Calculated properties

Crystal  Space group  Functional  Mean surface energy of the equilibrium shape, from slabs that a learned potential relaxed and DFT didn't [J/m²]  Share of the equilibrium shape on its main form of face, from slabs that a learned potential relaxed and DFT didn't [%]  Flatness of the equilibrium shape, from slabs that a learned potential relaxed and DFT didn't  Elongation of the equilibrium shape, from slabs that a learned potential relaxed and DFT didn't  Sphericity of the equilibrium shape, from slabs that a learned potential relaxed and DFT didn't
cubic Li$_3$WCu$_3$P$_4$  P$\bar{4}$3m  a learned potential, on slabs that it relaxed and DFT didn't  0.90  72  1  1  0.90